{"formula": "monoclinic zirconia", "case": "complex of an aluminum substitutional on zirconium and a tantalum substitutional on zirconium (Al_Zr–Ta_Zr), charge -1, spin 1/2, about C1 symmetry, nucleus: Ta with 7 O at 2.02 to 2.23 Å, part of the defect and with the most spin", "xc": "HSE06", "remark": "transition-metal guests' couplings missed their lab check; much of the isotropic part may be the PAW potential's error; the PAW potential made test molecules' isotropic parts too large; the orbital term is left out, and may be large; the isotropic part lacks core polarization; in a test radical the isotropic part was over 25% off the all-electron value", "¹⁸¹Ta principal hyperfine constant of smallest magnitude [MHz]": -257, "tantalum-181 hyperfine A-tensor principal value of intermediate magnitude [MHz]": -451, "largest-magnitude principal value of A(¹⁸¹Ta) [MHz]": -492}
{"formula": "ferroelectric orthorhombic hafnium oxide", "case": "tantalum substitutional on hafnium (Ta_Hf), charge -2, spin 1/2, about C1 symmetry, nucleus: Ta with 6 O at 2.06 to 2.37 Å, part of the defect and with the most spin", "xc": "HSE06", "remark": "transition-metal guests' couplings missed their lab check; this charge is never the stable one; much of the isotropic part may be the PAW potential's error; the PAW potential made test molecules' isotropic parts too large; the electron may be partly the host's own; the orbital term is left out, and may be large; the isotropic part lacks core polarization; in a test radical the isotropic part was over 25% off the all-electron value", "¹⁸¹Ta principal hyperfine constant of smallest magnitude [MHz]": -126, "tantalum-181 hyperfine A-tensor principal value of intermediate magnitude [MHz]": -232, "largest-magnitude principal value of A(¹⁸¹Ta) [MHz]": -299}